First-principles data

Pm-3m ScAl3(100) on R3m InSe(0001) | r2SCAN+rVV10 with HSE06 band edges (remark: this method failed a lab check: a barrier's change between two metals on one substrate) | n-type Schottky barrier 0.22 eV | p-type Schottky barrier 0.91 eV